When an Oᵢ center in cubic In₂O₃ (charge +1, spin 1/2, about C1 symmetry, nucleus: In with 6 O at 2.13 to 2.25 Å, 4.85 Å from the atom with the most spin) is calculated with PBEsol on HSE06 geometries, the quadrupole coupling eQVzz/h of ¹¹⁵In is -74.4 MHz and the net spin on the atom (in its Voronoi cell) is 0.001 electrons.